DFT results

Crystal; Space group; System; Method; Result
RbFeBr₄; No. 123; -; HSE; largest spin moment on one atom 3.893 μB
HfZrTi2O8; Pm; +0.75% uniaxial strain along [010]; GGA-PBEsol; volume 18.5 Å³/atom
Mo6C5; C2/m; -; GGA-PBEsol; volume 10.7 Å³/atom
AlN; -; two-dimensional crystal; HSE; electron affinity 2.08 eV